DFT results

formula, case, theory, remark, "log10 of the uptake rate ratio, TiN(100) versus Si3N4, 250 °C", "log10 of the uptake rate ratio, TiN(100) versus Si3N4, 350 °C"
clean TiN(100) slab versus an a-Si3N4 slab with mixed termination (4.3 NH2 + 4.3 NH per nm²), "initial uptake of (1-ethyl-1,4-cyclohexadiene)(ethylbenzene)ruthenium after the inhibitor pyridine (100 Pa; a layer with a one-molecule gap in each cell wherever it stays), gas-phase precursor at a pressure of 10 Pa", transition-state theory on r2SCAN+rVV10 (no better than guessing on published processes), "this method missed its lab check on sticking probabilities; first steps on ideal surfaces, not a film's selectivity; one patch of a glass that a learned potential made; the slab has a lower form; this approach missed its lab check on selectivity; uptake on Si3N4 is rough; uptake on TiN(100) may be too low", -27.7, -23.7